Cu₃Ge (space group P6̄m2), iron-on-copper substitution (Fe_Cu) (next to 12 Cu), dopant: Fe, 16.7% by PW91 => density of states within about 0.4 eV of the Fermi level 0.494 states/eV per atom, spin polarisation near the Fermi level -31.77 %, net spin moment of the cell 2.771 μB, largest spin moment on one atom 2.702 μB
Ta₂Se₈I (space group I422), tellurium-on-iodine substitution (Te_I), substitution level 1/4 by DFT-PBE (remark: doubtful: it includes the strain energy of another functional's geometry) => substitution energy 1.35 eV
beta-Na₃SbS₄ by PBE0@PBE => calculated band gap 3.78 eV
alpha-Ti (space group P63/mmc), neutral Ti vacancy, 36-atom cell by DFT-PBEsol => mean outward shift of the defect site's first shell of neighbours -0.018 Å, largest shift of a host atom 0.046 Å